Simulation summary

Task: estimate the rev-vdW-DF2 result for Ga2Zn (Fm-3m).
Answer: volume 19.0 Å³ per atom